Calculated properties

Calculations on the (111) surface of tetragonal Nb-Ir compound Nb2Ir (P4_2/mnm) with r²SCAN+rVV10 yield an E_surf of 3.2 J/m². Calculations on the (102) surface of orthorhombic CaPbSnO3 (calcium lead tin oxide) (Pnma) with r2SCAN meta-GGA yield an E_surf of 0.5 J/m². With r2SCAN meta-GGA, we obtain for the (110) surface of orthorhombic Ta-Ni-Ru compound TaNi2Ru (Cmcm) an E_surf of 2.7 J/m². Calculations on the (010) surface of orthorhombic Ho-Ni-Ga compound HoNiGa4 (Cmcm) (spin polarisation off) with r2SCAN meta-GGA yield an E_surf of 1.2 J/m². With r²SCAN+rVV10, we obtain for the (201) surface of S8O (Pca21) an E_surf of 0.1 J/m². Calculations on the (11-22) surface of trigonal As2CaO6 (P-31m) with r2SCAN meta-GGA yield an E_surf of 0.9 J/m². Calculations on the (10-14) surface of AlVO3 (R-3) with r2SCAN meta-GGA yield an E_surf of 1.8 J/m². With r²SCAN+rVV10, we obtain for the (110) surface of orthorhombic Mg-Ni-Al compound Mg3Ni2Al9 (Immm) (spin polarisation off) (remark: perhaps lowered by a distortion) an E_surf of 1.1 J/m². Calculations on the (100) surface of tetragonal Ta-Co-Al compound TaCo4Al3 (I4/mmm) with r2SCAN meta-GGA yield an E_surf of 2.4 J/m². Calculations on the (100) surface of delta′-Ti2N (I41/amd) with r²SCAN+rVV10 yield an E_surf of 2.3 J/m². Calculations on the (100) surface of monoclinic Ag8AuCd3Ge4Se4Te12 (Cm) with r²SCAN+rVV10 yield an E_surf of 0.4 J/m². Calculations on the (0001) surface of rhombohedral AlS (aluminum sulfide) (R3m) with r²SCAN+rVV10 yield an E_surf of 0.1 J/m². With r2SCAN meta-GGA, we obtain for the (101) surface of Sr4(CN2)N2 (Pnma) an E_surf of 0.7 J/m². Calculations on the (010) surface of monoclinic La-Rh-In compound La2Rh2In (C2/c) with r2SCAN meta-GGA yield an E_surf of 0.9 J/m². Calculations on the (21-31) surface of hexagonal Th-Ni-Al compound ThNiAl (P-62m) (spin polarisation off) with r2SCAN meta-GGA yield an E_surf of 1.6 J/m². With r2SCAN meta-GGA, we obtain for the (114) surface of orthorhombic Ba-Pt-Bi compound Ba3Pt4Bi4 (Immm) an E_surf of 0.5 J/m².